DFT results

Formula, Space group, Case, Method, Result
tetragonal Ir3Co, I4/mmm, -, HSE12s, electronic DOS in a window of about ±0.2 eV centered on the Fermi energy 0.425 states/eV per atom; spin polarisation in the vicinity of the Fermi level 0.22 %; highest spin magnetic moment among all atomic sites 2.546 μ_B
PbSnZnSe3, Imm2, -, r2SCAN-L, electronic DOS in a window of about ±0.2 eV centered on the Fermi energy 0.055 states/eV per atom
hexagonal IrZn2Ge, P6_3/mmc, -, rMS-RPBEl, electronic DOS in a window of about ±0.2 eV centered on the Fermi energy 0.190 states/eV per atom
hexagonal LiYbCd, P-6m2, -4.5% uniaxial strain along [11-20], r2SCAN, electronic DOS in a window of about ±0.2 eV centered on the Fermi energy 0.667 states/eV per atom; uniaxial stress σ (positive in tension) -1.430 GPa
rhombohedral HfZrVSe6, R3, -, vdW-DF, electronic DOS in a window of about ±0.2 eV centered on the Fermi energy 0.536 states/eV per atom; spin polarisation in the vicinity of the Fermi level 78.72 %; highest spin magnetic moment among all atomic sites 1.345 μ_B
cubic BaVO3, -, -, LDA (VWN), electronic DOS in a window of about ±0.2 eV centered on the Fermi energy 0.355 states/eV per atom; spin polarisation in the vicinity of the Fermi level 8.31 %; highest spin magnetic moment among all atomic sites 0.187 μ_B
Hf3VNi4, P4/mmm, -, PBEsol, "electronic DOS in a window of about ±0.2 eV centered on the Fermi energy 1.037 states/eV per atom; spin polarisation in the vicinity of the Fermi level 5.25 %; highest spin magnetic moment among all atomic sites 1.118 μ_B; MCA energy density (+ easy axis, − easy plane) -0.038 MJ/m³; element-resolved orbital moment for the most magnetic element 0.011 μ_B; polycrystalline shear modulus in the Voigt-Reuss-Hill approximation 38.83 GPa"
orthorhombic Zr2CoNi3Ge3, Amm2, "+2% biaxial strain in the (001) plane, other dimensions held", OFR2, electronic DOS in a window of about ±0.2 eV centered on the Fermi energy 0.716 states/eV per atom